zincblende GeSi, Va_Si center, ordered compound, not a random alloy, M_tot(q = -1) = 3 μB, M_tot(q = -2) = 2 μB by HISS (remark: the spin is unsure; such values missed their lab check) -> E(q = -1, Req of q = -2) − E(q = -1, Req of q = -1) 0.19 eV, Huang–Rhys factor in charge state -1, starting from the geometry of charge state -2 14, 1D effective phonon energy ħΩ, charge -1, -1/-2 CCD 14 meV, E(q = -2, Req of q = -1) − E(q = -2, Req of q = -2) 0.18 eV, Huang–Rhys factor in charge state -2, starting from the geometry of charge state -1 12, 1D effective phonon energy ħΩ, charge -2, -1/-2 CCD 15 meV
polar orthorhombic (Pca21) HfO2 with Ca on 6.25% of the cation sites and compensating vacancies on 3.12% of the O sites, (001) layer biaxially strained by -2%, one Hf30Ca2O62 quasirandom cell, no configurational averaging by PBEsol (remark: not checked against measurements) -> unit-cell edge length a 5.133 angstrom, lattice parameter b 4.921 angstrom, c-axis length 5.154 angstrom
monoclinic HfO2 (space group P21/c), C on O's site next to a vacancy of O, charge +1, spin 1/2, on the O site with 4 Hf at a mean 2.20 Å and the O site with 3 Hf at a mean 2.08 Å, about C1 symmetry, nucleus: O with 4 Hf at 2.13 to 2.31 Å, 2.65 Å from the atom with the most spin by PBEsol on HSE06 geometries (remark: this charge is never the stable one; the sign means little, as η is near 1) -> e²qQ/h for ¹⁷O -0.97 MHz
indium gallium zinc oxide (space group #160), Zr_In center, at the chemical-potential limit giving the lowest formation energy, Δμ(Zr) = -5.1 eV, Δμ(In) = -0.02 eV (elemental references) by r²SCAN with HSE06 band edges (remark: not checked against measurements) -> formation energy in the +1 charge state with the Fermi level at the valence band maximum -2.27 eV, defect formation energy with EF halfway between the VBM and CBM -0.76 eV
amorphous Al2O3 with 7.2 OH per 100 Å² of surface, reaction Mo(CO)6 → Mo(CO)5* + CO at a full inhibitor layer of 1,2,4-triazole (bound by triazole + OH* → C2H2N3* + H2O; 2.7 per nm²), less one molecule per cell,, surface cell area 1.11 nm², p = 10 Pa by transition-state theory on ωB97M-V//r²SCAN+rVV10 (remark: not checked against measurements; one patch of a glass that a learned potential made; the slab has a lower form; with estimated vibrations) -> log10 of the site-normalized net reaction rate in s⁻¹ at 150 °C, with competing channels neglected -8.6, log10 of the site-normalized net reaction rate in s⁻¹ at 250 °C, with competing channels neglected -7.0, log10 of the site-normalized net reaction rate in s⁻¹ at 350 °C, with competing channels neglected -5.9
IrCp(CO)2 adsorbed on Al/Ir-terminated IrAl(110) by optB88-vdW//rev-vdW-DF2 (remark: the same calculation in rev-vdW-DF2 missed its lab check) -> binding energy to the surface (negative if bound) -2.76 eV, ΔEf [Ir(s), CH4(g), H2O(g), H2(g) reference] 7.36 eV
Si(111) with a full layer of H, one on each top Si atom, etch step (*Si)GeHF2 → *SiH + GeF2(g) (GeF2 leaving), 1.15 nm² surface cell by transition-state theory on rev-vdW-DF2//r²SCAN+rVV10 (remark: r2SCAN+rVV10 missed its lab check on barriers) -> log10 of the rate constant for crossing the barrier (in s⁻¹) at 25 °C -15.1, log10 of the rate constant for crossing the barrier (in s⁻¹) at 250 °C -3.1, log10 of the rate constant for crossing the barrier (in s⁻¹) at 600 °C 3.3
splitting of CH3CH* into CH3* and CH* on the C54-TiSi2(111) surface with silicon as the outermost layer by rev-vdW-DF2 (remark: this method missed its lab check) -> forward barrier Ea,fwd, referenced to the adsorbed reactant 1.73 eV